Simulation summary

Within strained cells' levels (r²SCAN, without spin-orbit coupling), α-boron oxide is found to have a CBM deformation potential E_def of 1.7 eV.
Within r2SCAN, Ta3Al2C in P4_132 is found to have a photon-energy span of the hyperbolic band of 0.00 eV, a C* of 4, a L* of 78, a redness (a*) of 1, a b* of 4 and a smallest principal plasma frequency ħω_p of 2.21 eV.